| formula | case | functional | remark | shortest nonbonded distance from adsorbate P to surface O [Å] | largest change in P-H bond length on adsorption [Å] |
|---|---|---|---|---|---|
| PH3 adsorbed on amorphous SiO2 with 4.1 F per nm² | coverage 0.69 per nm², intact | r2SCAN+rVV10 | one small patch, and a learned potential made the glass; the surface is metastable, as it has a lower form | 3.21 | -0.002 |